Simulation summary

[HSE06] GaN (gallium nitride), complex formed by a substitutional Ca impurity at the Ga site and a vacant N site, charge +1, spin 1/2, about Cs symmetry, nucleus: Ga with 4 N at 1.93 to 1.99 Å, 3.04 Å from the atom with the most spin, mean of 2 alike: CQ(⁶⁹Ga) = 13.1 MHz, quadrupolar asymmetry parameter ηQ = 0.42, integrated spin magnetization in the atom's Voronoi volume = 0.004 electrons, l = 0 projected spin population in the atom's PAW sphere = 0.002 electrons, PAW-sphere p spin population of the atom = 0.002 electrons, integrated d spin density inside the atomic PAW sphere = 0.001 electrons
[LAK on r2SCAN geometries] amorphous In-Ga-Zn oxide (In:Ga:Zn = 3:2:1), O atom (bonded to 2 In and 1 Ga; 3.34 Å from the defect) at interstitial H (charge -1; as H on metal; nearest metals Zn at 1.7 Å, In at 2.0 Å, Ga at 3.0 Å, In at 3.3 Å and Zn at 3.4 Å) (remark: such values missed their lab check; a learned potential made the glass; usually not the lowest form at this charge; includes a lasting rearrangement of the glass): oxygen-17 quadrupolar coupling C_Q = 5.64 MHz